DFT results

With B3LYP-D4/C-PCM with no outer waters, we obtain for [VCl(OH)3(H2O)]⁻(aq) (trigonal bipyramidal, triplet) a bond length from V to Cl of 2.445 Å, a bond length from V to hydroxide of 1.887 Å and a bond length from V to water of 2.182 Å.
With B3LYP-D4/C-PCM with no outer waters, we obtain for VCl(H2O)5⁺ (aq) (octahedral, spin multiplicity 4) a bond length from V to Cl of 2.464 Å, a shortest bond length from V to water of 2.167 Å and a longest bond length from V to water of 2.174 Å.